Compound	System	Theory	Remark	Result
a free-standing (101) film of 5 cation layers cut from tetragonal (P42/nmc) Hf0.5Zr0.5O2	indexed on a 3.6 × 3.6 × 5.2 Å cell, Hf and Zr in alternate planes, with 4 H2O taken up on each face per 45 Å² cell	r2SCAN+rVV10	not checked against measurements; it may have no barrier to the lower form; sensitive to the arrangement of H; only metastable	spacing between cation layers 1 and 2 (counted from the face with the higher vacuum level) 2.978 Å; spacing between cation layers 2 and 3 (counted from the face with the higher vacuum level) 2.958 Å; spacing between cation layers 3 and 4 (counted from the face with the higher vacuum level) 2.957 Å; spacing between cation layers 4 and 5 (counted from the face with the higher vacuum level) 2.978 Å
vacuum-separated ZrO2 (101) slab containing 3 cation planes and constructed from the nonpolar orthorhombic structure (space group Pbcn)	indices defined for lattice constants 5.0, 5.6, 5.2 Å, nothing adsorbed	r2SCAN+rVV10	not checked against measurements; the Pbcn crystal isn't quite a minimum; the film left that phase as it relaxed, and what it became depends on the search	spacing between cation layers 1 and 2 (counted from the face with the higher vacuum level) 2.238 Å; spacing between cation layers 2 and 3 (counted from the face with the higher vacuum level) 1.188 Å
unsupported (100) nanosheet of 6 cation layers taken from the θ polymorph of Al2O3 (C2/m)	2×1 slab supercell, top and bottom each binding 2 HCl per 33 Å² cell, (hkl) in the 11.8 × 2.9 × 5.6 Å setting	r2SCAN+rVV10	not checked against measurements	spacing between cation layers 1 and 2 (counted from the surface, mean of both faces) 2.852 Å; spacing between cation layers 2 and 3 (counted from the surface, mean of both faces) 2.867 Å; spacing between cation layers 3 and 4 (counted from the surface, mean of both faces) 2.843 Å
substrate-free HfO2 film 5 cation layers thick, cut parallel to the (111) plane of the monoclinic P21/c crystal	each face with 4 extra O in peroxide form per 49 Å² surface cell	r2SCAN+rVV10	not checked against measurements	spacing between cation layers 1 and 2 (counted from the surface, mean of both faces) 2.837 Å; spacing between cation layers 2 and 3 (counted from the surface, mean of both faces) 2.822 Å
free-standing wurtzite (P6_3mc) AlN(10-10) slab with 8 cation layers	unpassivated	r2SCAN+rVV10	not checked against measurements	spacing between cation layers 1 and 2 (counted from the surface, mean of both faces) 2.614 Å; spacing between cation layers 2 and 3 (counted from the surface, mean of both faces) 2.675 Å; spacing between cation layers 3 and 4 (counted from the surface, mean of both faces) 2.684 Å; spacing between cation layers 4 and 5 (counted from the surface, mean of both faces) 2.686 Å
substrate-free film of 6 cation layers cut parallel to (001) from crystalline TiO2 of the α-PbO2 structure type (Pbcn)	indices defined for lattice constants 4.5, 5.5, 4.9 Å, nothing adsorbed	r2SCAN+rVV10	not checked against measurements	spacing between cation layers 1 and 2 (counted from the surface, mean of both faces) 2.364 Å; spacing between cation layers 2 and 3 (counted from the surface, mean of both faces) 2.504 Å; spacing between cation layers 3 and 4 (counted from the surface, mean of both faces) 2.404 Å
free-standing fluorite-type CeO2 (Fm-3m) nanosheet with (110) faces and 4 cation layers	unpassivated	r2SCAN+rVV10	not checked against measurements	spacing between cation layers 1 and 2 (counted from the surface, mean of both faces) 1.600 Å; spacing between cation layers 2 and 3 (counted from the surface, mean of both faces) 2.180 Å
free-standing wurtzite (P6_3mc) GaN(11-20) slab with 16 cation layers	unpassivated	r2SCAN+rVV10	not checked against measurements	spacing between cation layers 1 and 2 (counted from the surface, mean of both faces) 1.338 Å; spacing between cation layers 2 and 3 (counted from the surface, mean of both faces) 1.657 Å; spacing between cation layers 3 and 4 (counted from the surface, mean of both faces) 1.572 Å; spacing between cation layers 4 and 5 (counted from the surface, mean of both faces) 1.597 Å; spacing between cation layers 5 and 6 (counted from the surface, mean of both faces) 1.589 Å; spacing between cation layers 6 and 7 (counted from the surface, mean of both faces) 1.591 Å
(110) slab in vacuum with 7 cation layers cleaved from bulk rock-salt MgO (space group Fm-3m)	unpassivated	r2SCAN+rVV10	not checked against measurements	spacing between cation layers 1 and 2 (counted from the surface, mean of both faces) 1.285 Å; spacing between cation layers 2 and 3 (counted from the surface, mean of both faces) 1.569 Å; spacing between cation layers 3 and 4 (counted from the surface, mean of both faces) 1.458 Å
free-standing (01-11) film of 2 cation layers cut from hexagonal (P-3m1) La2O3	indices defined for lattice constants 3.9, 3.9, 6.1 Å, nothing adsorbed	r2SCAN+rVV10	not checked against measurements	spacing between cation layers 1 and 2 (counted from the surface, mean of both faces) 2.897 Å